Simulation summary

LiCu3ZrTe4 (P-43m) (+3.6% shear strain between [001] and [110]) was studied in DFT (PBEsol), where its computed smallest direct gap equals 1.666 eV.

Within rev-vdW-DF2, NbPt2Se3Te3 (Cm) is found to have a computed band gap Eg of 0.00 eV.